First-principles data

compound; symmetry; case; functional; remark; result
gas-phase formation of Zr(OOH)Cl3 and HCl from ZrCl4 and H2O2 by protonolysis; -; -; transition-state theory with Eckart tunneling on CCSD(T)//ωB97X-D3(BJ); "the same calculation in ωB97M-V missed its lab check on rates; its basis overbinds saddles with such heavy atoms, so the barrier is probably too low"; "log10 k at 100 °C (high-pressure limit, k in cm³ molecule⁻¹ s⁻¹) -13.6; log10 k at 200 °C (high-pressure limit, k in cm³ molecule⁻¹ s⁻¹) -13.7; log10 k at 300 °C (high-pressure limit, k in cm³ molecule⁻¹ s⁻¹) -13.7; log10 k at 400 °C (high-pressure limit, k in cm³ molecule⁻¹ s⁻¹) -13.6"
amorphous oxide of In and Zn in the atomic ratio 2:1; -; "In atom (neighbours O at 2.08, 2.10, 2.10, 2.14 and 2.33 Å; nearest metal Zn at 3.13 Å; 2.52 Å from the defect) at an O vacancy (charge +1; the missing O was bonded to 4 In; nearest metals In at 1.7 Å, In at 2.4 Å, In at 2.5 Å, In at 2.8 Å and Zn at 3.6 Å)"; LAK on r2SCAN geometries; "a learned potential made the glass; it may ionize in a larger cell; this form is never the stable one in HSE06"; "s-like net spin within the atom's PAW radius 0.001 electrons; p component of the local spin magnetization in the PAW sphere 0.000 electrons; atomic d spin population ρd within the PAW radius 0.001 electrons"
H-free amorphous silicon oxycarbide with 9 at.% C (Si42C10O64 model); -; one He atom, closest guest–host pair He···O at 2.46 Å, in one cell's bottleneck, bounded by a ring of 9 Si plus 9 O and centred 2.43 Å from the nearest atom of the glass without the guest; r2SCAN on r2SCAN+rVV10 geometries; "not checked against measurements; the glass is a bond-switching model"; "activation energy for permeation, from the gas phase to the top of the easiest path through the glass 0.11 eV; activation energy for diffusion, from the most stable site to the top of the easiest path through the glass 0.10 eV"
interstitial Ru impurity in a-Si:H with hydrogen concentration of 10 at.%; -; EF = (E_VBM + E_CBM)/2; r2SCAN+rVV10 on r2SCAN geometries; "not checked against measurements; a learned potential made the glass"; most stable charge state 0.00 e
a free-standing (10-10) film of 6 cation layers cut from wurtzite (P63mc) GaN; -; bare; r2SCAN+rVV10; not checked against measurements; "surface stress σs parallel to the 3.19 Å side of the cell (+ tensile, − compressive) -1.95 N/m; surface stress component perpendicular to the 3.19 Å axis (positive in tension) -1.16 N/m; absolute shear surface stress along the 3.19 Å lattice vector 0.01 N/m"
SiH3SiHSiH3* on Si-terminated C54-TiSi2(111) precovered by Br* at 8.8 nm⁻²; -; in-plane cell area 1.36 nm²; rev-vdW-DF2; "the surface itself rearranges; the layer rearranges into a higher form than its reference, and a lower one may exist; the layer has a lower arrangement that the search missed; the search may have missed a lower arrangement of the layer; may include a further rebuilding of the surface; the layer is metastable"; "net QTAIM charge on the adsorbate 0.25 e; adsorbate-induced work function change -0.17 eV; highest harmonic wavenumber of the adsorbate 2175 cm-1"
bare (111) face of Cu; -; one impact of a neutral 5 eV Cl atom, 0° off normal, aimed 0.1 Å from the uppermost Cu, initial line of flight 0.10 Å from top Cu and 1.36 Å from Cu at depth 2.1 Å, T_sub = 0 K; r2SCAN molecular dynamics; "not checked against measurements; one trajectory, not a mean"; "relaxed depth of the Cl that stays (below the host's highest atom, negative above it) -1.9 Å; number of the slab's bonds left broken (between the atoms that remain, after relaxing) 0.00"
amorphous In-Ga-Zn-O (In:Ga:Zn = 3:1:2); -; In atom (bonded to 5 O at 2.03 to 2.30 Å), defect-free quenched configuration #5; r2SCAN with semicore states; "such values missed their lab check, which had only other elements; a learned potential made the glass"; C_Q(¹¹⁵In) 153 MHz
monoclinic ZrO2; -; Fe_Zr defect, charge -1, spin 5/2, about C1 symmetry, nucleus: Fe with 6 O at 1.96 to 2.34 Å, part of the defect and with the most spin; HSE06; "transition-metal guests' couplings missed their lab check; the orbital term is left out, and may be large"; "principal value of A(⁵⁷Fe) closest to zero -20.9 MHz; ⁵⁷Fe hyperfine principal value of intermediate magnitude -21.2 MHz; principal ⁵⁷Fe hyperfine coupling constant of largest magnitude -21.3 MHz; ⁵⁷Fe Fermi contact hyperfine term due to core spin polarization -30.0 MHz"
Cr single atom on free-standing 1H-phase MoS2 monolayer with one Re dopant occupying one Mo site; -; -; r2SCAN+rVV10; "not checked against measurements; the top is a crossing of two electronic states; assumes that the spin changes freely"; trans-sheet penetration energy barrier measured from the as-landed position 1.88 eV
rutile TiO2 with 2 Al for Ti and 1 O vacancy in 16 formula units; -; lowest arrangement found, (110) film strained 50% of the way to the lattice of RuO2, space group Cm, the ideal rutile cell's axes a ≤ b, single domain at 0 K and fixed strain; r2SCAN+rVV10 with PBEsol's Born charges and ε∞; "this method missed its lab check; the rutile cell can't hold a distortion that may lower it; for one orientation of the dopants; the cell is polar, so this may be a frozen ferroelectric's response; undoped rutile TiO2 comes out much too soft"; "out-of-plane differential permittivity averaged over fields from −1 to +1 MV/cm 94.1; induced OOP polarization at 1 MV/cm (dielectrically stiffer sense) 7.95 μC/cm2; stored energy density U (E = 1 MV/cm, out of plane, stiffer polarity) 3.89 J/cm³"
amorphous In-Ga-Zn oxide (In:Ga:Zn = 1:3:6); -; "O atom (bonded to 1 Ga and 3 Zn; 3.95 Å from the defect) at an O vacancy (charge +2; the missing O was bonded to 1 In, 1 Ga and 1 Zn; nearest metals Ga at 2.3 Å, Zn at 2.4 Å, In at 2.5 Å, Ga at 2.7 Å and Zn at 3.2 Å)"; r²SCAN; "not checked against measurements; a learned potential made the glass; without the cell's charged background, about 0.2 eV higher per unit of positive charge; with the core hole its sign may differ"; "initial-state O 1s core-level shift (CLS) from the mean O binding energy in the defect-free film 0.56 eV; ΔEB(O 1s, initial state) with respect to the same site in the defect-free cell 0.19 eV"
Mo(110) with 5.4 Cl/nm² on the terrace; -; etch step *MoCl2 + *Cl → MoCl3(g) (the Mo is an adatom, and takes Cl from the terrace), surface area of 1.12 nm² per cell; RPBE//r2SCAN+rVV10; "not checked against measurements; the open-shell product is less sure"; "overall reaction energy to the desorbed products 3.14 eV; desorption energy of the gaseous product relative to its most stable adsorbed state found 2.52 eV"
1st intermediate of Si-O cleavage by aq. HF2⁻ (Si(OSiH3)2(OH)-OSiH3, cluster model for SiO2); -; "3 further explicit waters, etchant at 1 mol/L, associative path; at this point: adduct"; B3LYP-D4/C-PCM; -; "distance between the central Si and the leaving O 1.747 angstrom; new Si–F bond length 1.766 angstrom; new bond–leaving group bond angle 178 degrees"
cleavage of the AlCl2–NCO bond in gas-phase AlCl2(NCO); -; -; r2SCAN-D4//ωB97X-D3(BJ); not checked against measurements; bond strength (BDE, 0 K) 4.99 eV
β-Ga2O3; C2/m; Mg on Ga's site, charge 0, spin 1/2, on the Ga site with 6 O at a mean 2.00 Å, about C1 symmetry, nucleus: Ga with 6 O at 1.93 to 2.09 Å, 2.09 Å from the atom with the most spin; PBEsol on HSE06 geometries; the isotropic part lacks core polarization; "isotropic hyperfine parameter a(⁶⁹Ga) -39.1 MHz; b(⁶⁹Ga) (axial hf term, A∥ = a + 2b) 0.35 MHz"
a-Al2O3 slab with 7.2 surface OH per nm²; -; "reaction C3H9OSi* + H2O → C3H10OSi + OH* at a full inhibitor layer of (dimethylamino)trimethylsilane (bound by SiMe3(NMe2) + H* → SiC3H9* + C2H7N; 2.7 per nm²), A = 1.11 nm² per cell"; r2SCAN+rVV10; "one patch of a glass that a learned potential made; other bonds change too; the slab has a lower form"; "Bader charge of the reacting Al atom at the transition state 2.60 e; Bader charge of the reacting H atom at the transition state 0.64 e"
amorphous In-Ga-Zn oxide (In:Ga:Zn = 4:1:1); -; Ga atom (bonded to 4 O at 1.81 to 1.90 Å), defect-free, quenched sample 3; r2SCAN with semicore states; "such values missed their lab check; a learned potential made the glass"; C_Q(⁷¹Ga) -17.1 MHz
amorphous oxide of In and Zn in the atomic ratio 1:5; -; "O atom (neighbours In at 2.11 Å (which has 4 O), Zn at 2.12 Å (5 O), In at 2.16 Å (6 O), Zn at 2.19 Å (4 O); 2.54 Å from the defect) at an O vacancy (charge +1; the missing O was bonded to 3 In; nearest metals In at 1.9 Å, In at 2.2 Å, In at 2.9 Å, Zn at 3.1 Å and Zn at 3.2 Å)"; r²SCAN; "not checked against measurements; a learned potential made the glass; it may ionize in a larger cell; this form is never the stable one in HSE06"; "Fermi contact coupling A_iso of ¹⁷O -52.0 MHz; ¹⁷O hyperfine principal value (smallest in magnitude) -40.7 MHz; principal value of A(¹⁷O) with the second-largest magnitude -41.2 MHz; principal value of A(¹⁷O) with the largest magnitude -74.0 MHz"
LaIr5; P6/mmm, no. 191; r²SCAN geometry; r2SCAN+SOC + Boltzmann transport with a constant mean free path; the same calculation in r2SCAN missed its lab check; "ordinary low-field Hall coefficient RH for B ∥ a at 295 K (negative for electrons) 1.31 ×10⁻¹⁰ m³/C; ordinary Hall resistivity per unit field ρH/B at 295 K for weak B along c (negative for electron-like conduction) 3.58 ×10⁻¹⁰ m³/C; directionally averaged low-field Hall coefficient R0 at T = 295 K 2.07 ×10⁻¹⁰ m³/C"
oxygen-vacancy–hydrogen complex near the interface of an amorphous HfO2 film on amorphous InGa3Zn2O8; -; 5.8 Å into the a-HfO2 from interface 1; HSE06; "one site in one model; a lower structure may be missing; the passivant doesn't stay bonded at the defect; not checked against measurements"; "dissociation energy for release of a free H atom, EF = E_VBM of a-InGa3Zn2O8 5.74 eV; H binding energy with EF at midgap of a-InGa3Zn2O8 (free-atom reference, positive = bound) 4.31 eV; binding energy of H relative to a free H atom (positive if bound), Fermi level at the CBM of amorphous InGa3Zn2O8 2.88 eV"
the reaction Ru(acac)3* → Ru(acac)2* + acac* on Ru(10-11); -; acac: acetylacetonate; rev-vdW-DF2; this method missed its lab check; ETS relative to the gas-phase reactant -5.04 eV
pristine TiN(100); -; "reaction [C6H4N3]* + Ru(EtCp)2 → EtCp* + [C6H4N3]Ru(EtCp)* (Ru(EtCp)2 = bis(ethylcyclopentadienyl)ruthenium) at a full inhibitor layer of benzotriazole (bound by benzotriazole → C6H4N3* + ½ H2; 5.0 per nm²), less one molecule per cell,, A = 1.78 nm² per cell"; rev-vdW-DF2//r2SCAN+rVV10; "not checked against measurements; from a constrained structure, not a true saddle"; "ETS relative to the separated reactants 9.00 eV; activation energy from the adsorbed state 9.57 eV"
SiH2Cl(ads) → SiHCl(ads) + H(ads) on CoSi2(110) with mixed Co/Si termination; -; -; harmonic transition-state theory on optB88-vdW//rev-vdW-DF2; the same calculation in rev-vdW-DF2 missed its lab check on barriers; "log10 k_fwd (s⁻¹) at 200 °C 12.4; log10 k_fwd (s⁻¹) at 300 °C 12.6; log10 k_fwd (s⁻¹) at 400 °C 12.7; common logarithm of the rate constant of the back reaction in s⁻¹ per site, at 300 °C and unit coverages 12.8"
P–Tc pair (neutral atoms, isolated); -; pair potential normalized to the Coulomb repulsion of the bare nuclei, lowest electronic state obtained; scalar-relativistic r2SCAN; "not checked against measurements; r2SCAN's free Tc atom has a configuration that isn't the lowest in CCSD(T)"; "screening function of the repulsive pair potential at 0.9 Å 0.0162; screening function of the repulsive pair potential at 1 Å 0.0111; screening function of the repulsive pair potential at 1.1 Å 0.00749; screening function of the repulsive pair potential at 1.2 Å 0.00504; screening function of the repulsive pair potential at 1.3 Å 0.00329; screening function of the repulsive pair potential at 1.4 Å 0.00199"
CH3-functionalized a-SiO2 with 4.1 Si-CH3 sites per nm²; -; "O atom (in CH2O2; bonded to H and C) of reacted HCOOH (turned into C2H5O2 (with CH3 from the slab, on Si)), adsorbed at a surface density of 0.69 × 10¹⁴ per cm²"; PBEsol ΔSCF on r2SCAN+rVV10 geometries; "not checked against measurements; one small patch, and a learned potential made the glass; other products may be lower"; XPS chemical shift of O 1s vs. O bonded to H and C in the free HCOOH molecule -2.62 eV
low-density amorphous structure of InGaZnO4 at 5.24 grams per cubic centimetre; -; O atom (bonded to 2 In and 1 Ga at 1.83 to 2.19 Å), defect-free quenched configuration #1; LAK on r2SCAN geometries; "such values missed their lab check; a learned potential made the glass"; C_Q (e²qQ/h) of ¹⁷O 4.54 MHz
Hacac adsorbed on Al-terminated RuAl(100); -; Hacac: acetylacetone (enol); rev-vdW-DF2; "this method missed its lab check; some starts fell apart, so it may be short-lived"; "E_ads (negative if bound) -2.61 eV; ΔEf (vs. CH4(g), H2O(g), H2(g)) 2.68 eV"
Ir; Fm-3m; free-standing 1.16 nm thick (100) film, 6 atomic layers, with 6.7 F atoms/nm² adsorbed in an ordered layer on the top face, 300 K, current along [011]; PBEsol on rescaled r2SCAN geometries; not checked against measurements; "ballistic electrical conductance per unit width with a rigid -0.2 eV shift of the Fermi level 20.6 G₀/nm; ballistic electrical conductance per unit width with a rigid -0.1 eV shift of the Fermi level 18.5 G₀/nm; ballistic electrical conductance per unit width with a rigid +0.1 eV shift of the Fermi level 17.7 G₀/nm; ballistic electrical conductance per unit width with a rigid +0.2 eV shift of the Fermi level 17.0 G₀/nm"
face-centered cubic Al; -; N_i defect, at the lowest point of the migration energy curve; PBEsol; this method missed its lab check; trace of the relaxation volume tensor 10.2 Å³
a stack of α-In2Se3 (fourfold side down), α-In2Se3 (fourfold side down) and α-In2Se3 (fourfold side up) (bottom to top) in AbBcA CbBaC AcBbA stacking; -; sites lettered from the bottom, anions in capitals; LDA; "not checked against measurements; rough, as the gap is nearly or fully closed"; "potential step (top vacuum minus bottom vacuum) -776.6 mV; vertical 2D polarization (up is positive) -6.876 pC/m"
amorphous SiCN:H with a hydrogen content of 39 at.% (simulation cell Si36N22C28H54); -; reaction Si-N + CH3OH → Si-OCH3 + H-N of one molecule with one Si-N bond, lowest value found among bonds of this type; r2SCAN on r2SCAN+rVV10 geometries; "the same calculation in r2SCAN+rVV10 missed its lab check on reaction energies; the glass is a bond-switching model"; ΔEr with respect to the isolated gas molecule and the empty glass host (exothermic if < 0) -1.58 eV